Computed values

HISS gives a Si dangling bond (backed by three Si, a centre of the Pb family) with added H near the interface of interface between SiO<sub>2</sub> and Si(001) in model 2 (1.1 Å deep in Si, measured from interface 1) (remark: one site in one model; shallow levels aren't counted; a lower structure may be missing) a stable defect charge state q from VBM to CBM of Si of 0.00 e.